First-principles data

HSE06 hybrid DFT predicts that SrMgAu2Sn2 (P-3m1) has an E_f of -0.54 eV/atom.
r2SCAN meta-GGA gives CaSrGe (F-43m) an E_f of -0.67 eV/atom.
MACE-MPA-0 (machine-learned potential) predicts that CaRhMnSi2 (I-4m2) has an E_f of -0.70 eV/atom.
r2SCAN+D3(BJ) predicts that ZrVBr6 (P-31m) has an E_f of -1.67 eV/atom.
r2SCAN meta-GGA gives YAgO2 (P2/m) an E_f of -2.39 eV/atom.
r2SCAN+D3(BJ)-ATM gives Hg8S6TeSe (Pm) an E_f of -0.24 eV/atom.
r2SCAN meta-GGA predicts that ordered ZrSi0.25Ge1.75 (Cm) has an E_f of -0.63 eV/atom.
AM05 predicts that AgInAu2Sn2 (R3m) (remark: doubtful: it includes the strain energy of another functional's geometry) has an E_f of -0.17 eV/atom.
PET-OMAD-S (machine-learned potential) predicts that NbWTiC3 (Cm) has an E_f of -0.25 eV/atom.
MS1 predicts that Cd4SbAs3Br4 (Cm) (remark: doubtful: it includes the strain energy of another functional's geometry) has an E_f of -0.43 eV/atom.
r2SCAN+SOC gives W5Ti3 (P-4m2) an E_f of 0.09 eV/atom.
Experiment gives AuCu3 (L12, Pm-3m) a formation enthalpy of -26.8 kJ/mol. DFT-LDA predicts that AuCu3 (Pmmm) has an E_f of -0.02 eV/atom.
As measured, PdAl (phase not stated) has a formation enthalpy of -180 kJ/mol. GGA-PBEsol predicts that B20 PdAl has an E_f of -0.94 eV/atom.
r2SCAN meta-GGA gives In2Al3GaAs4P2 (Cm) an E_f of -0.50 eV/atom.
r2SCAN meta-GGA predicts that MgHg3S2Te2 (Amm2) has an E_f of -0.45 eV/atom.
PET-OMat-S (machine-learned potential) predicts that ordered Ta1.5Nb0.5W (P4/mmm) has an E_f of -0.06 eV/atom.
DFT-LDA predicts that Ag2Ga2TeSe3 (C2) has an E_f of -0.34 eV/atom.
MACE-MPA-0 (machine-learned potential) predicts that ordered In1.5Al0.5Te3 (R3) has an E_f of -0.25 eV/atom.
PBEsol+D3 predicts that InGaSe3 (Cmc21) (remark: doubtful: it includes the strain energy of another functional's geometry) has an E_f of -0.54 eV/atom.
GGA-PBEsol predicts that Pb3MgSnTe5 (R3m) has an E_f of -0.44 eV/atom.
MACE-MPA-0 (machine-learned potential) predicts that TiAl3-type TaPt3 has an E_f of -0.71 eV/atom.
r2SCAN+D3(BJ) gives ordered BaTe0.2Se0.8 (Immm) (remark: doubtful: it includes the strain energy of another functional's geometry) an E_f of -2.34 eV/atom.
rVV10 predicts that SnGeBi2S5 (R3m) has an E_f of -0.45 eV/atom.
HSE06 hybrid DFT gives BaZnOS (barium zinc oxysulfide) (P63mc) an E_f of -1.90 eV/atom.